Simulation summary

compound	symmetry	system	method	remark	result	experimental value
GaAlO3	Cm, no. 8	N dopant on an O site (next to 1 Al and 2 Ga), substitution level 1/18	PBE+D3(BJ)	doubtful: it includes the strain energy of another functional's geometry	ΔE_sub 4.06 eV	-
CaNiH3	Pm-3m	Pb substituting for Ca, 1 in 8	SevenNet-0 (machine-learned potential)	-	ΔE_sub 3.42 eV	-
GaAl7As4Sb4	Cm	-	PET-MAD-S 1.6 (machine-learned potential)	-	formation energy from the elements -0.39 eV per atom	-
Au4NI	I-4m2, no. 119	(100) slab, 10.8 Å thin film	r²SCAN	-	surface energy per unit area 0.46 J/m²	-
hcp Ru	P63/mmc	(10-10) surface, 18.8 Å film	GGA-PBEsol	-	electron work function 4.89 eV	work function 4.6 eV (single crystal, (10-10) face, recommended from several methods)
Rb2PdAgF6	I4/mmm, no. 139	(100) slab, 6.1 Å thin film	GGA-PBEsol	-	surface energy per unit area 0.35 J/m²	-
InGa5N6	P3m1, no. 156	O dopant on a N site (site 1 of 6), substitution level 1/18	LDA	doubtful: it includes the strain energy of another functional's geometry	ΔE_sub -0.91 eV	-
ordered In0.5Ga0.5Se	Cm, no. 8	sheet, N = 3 layers	r²SCAN+D3(BJ)	-	energy of cleavage 0.37 J/m²	-
HfSiC2	-	(11-20) film, ≈10-Å-thick layer with the outermost Hf substituted by Ta, indices in the ordered crystal's lattice basis	r²SCAN	-	electron work function 3.86 eV	-
ordered Cd0.2Zn0.8S0.8Se0.2	R3m, no. 160	-	GGA-PBE	-	directionally averaged hole effective mass (harmonic mean) 0.412 m_e; polycrystalline shear modulus in the Voigt-Reuss-Hill approximation 26.45 GPa; Young's modulus (Voigt–Reuss–Hill average) 69.46 GPa; elastic constant C11 97.62 GPa; elastic constant C12 46.05 GPa	-
Si9C	R3m, no. 160	N dopant on a C site, substitution level 1/4	GFN1-xTB (tight binding)	-	density of electronic states g(E) within roughly 0.4 eV on either side of the Fermi level 0.122 states/eV per atom	-
ordered In0.2Ga0.8As	R3m, no. 160	(11-20) slab, 6.1 Å thin film	GGA-PBEsol	-	ionisation energy 5.00 eV	-
TaWMo2N4	P2/m	neutral Mo vacancy (site 1 of 2), 32-atom cell	GGA-PBEsol	-	density of electronic states g(E) within roughly 0.4 eV on either side of the Fermi level 0.390 states/eV per atom	-
TaWSe4	C2/m, no. 12	sheet, number of layers: 1	PBE+D3(BJ)	-	electron work function 5.27 eV	-
TiNbSi4	F222, no. 22	(110) slab, 4.1 Å thin film	r²SCAN	-	surface energy per unit area 2.00 J/m²	-
Zn6SSe4Te	P3m1	-	GGA-PBEsol	-	lattice parameter a 4.009 Å; lattice parameter c 19.64 Å	-
Zn2CdO3	Cmc21	(100) surface, 15.4 Å film	GGA-PBE	-	surface energy per unit area 0.84 J/m²	-
beta1-NiZn	-	(110) slab, 7.5 Å thin film	LDA	doubtful: it includes the strain energy of another functional's geometry	surface energy per unit area 2.52 J/m²	-
BiSb	R3m	-	LAK	doubtful: it includes the strain energy of another functional's geometry	formation energy from the elements 0.05 eV per atom	-
MgSnAs2	R3m	-	GGA-PBE	-	cell volume per atom 28.6 Å3/atom	-
HfSSe	P3m1	Ta substituting for Hf, 1 in 9	LDA	doubtful	total spin moment per cell 0.000 Bohr magnetons; maximum local spin moment 0.000 Bohr magnetons	-
L11 NiCu	R-3m, no. 166	(11-20) slab, 7.4 Å thin film	GGA-PBEsol	-	electron work function 4.54 eV	-
ScInSi2O7	C2, no. 5	-	LDA	-	direction-averaged optical dielectric constant 3.530	-
HfPtS2Se2	Pm	sheet, 1 layer	optB88-vdW	-	directionally averaged hole effective mass (harmonic mean) 0.331 m_e	-
FeNi3B2	Fmm2, no. 42	-	GGA-PBE	-	magnetization M 0.35 Bohr magnetons per atom	-
B1 ScN	-	(001) slab, 6.8 Å thin film	LAK	-	ionisation energy 3.78 eV	-
GeSiN2O	Cm	neutral Si vacancy, under -2.25% of biaxial strain in the (100) plane (on the ordered crystal's own axes), 30-atom cell	GGA-PBEsol	-	average outward displacement of the defect's nearest neighbors -0.061 Å; maximum displacement of a host atom from its unrelaxed position 0.500 Å	-
hexagonal Gd2O3	-	(0001) slab, 11.9 Å thin film	WC	-	maximum local spin moment 6.889 Bohr magnetons	-
InAlO3	Cm	-	mBJ	-	directionally averaged hole effective mass (harmonic mean) 3.247 m_e	-
ordered In0.2Ga0.4Al0.4N	Cm, no. 8	C dopant on a N site (site 5 of 5), dopant: C, 20%	GGA-PBEsol	-	lattice parameter a 16.93 Å; lattice parameter b 3.150 Å; lattice parameter c 4.700 Å; mean distance between the dopant and its 4 nearest neighbours 2.018 Å; volume change per atom 2.756 %	-
SnSi5	P3m1, no. 156	(11-20) slab, d_slab = 4.0 Å, hydrogen termination	r²SCAN	-	EA 2.92 eV	-
Li4SSe	R-3m	-	GGA-PBE	-	bulk modulus 38 GPa	-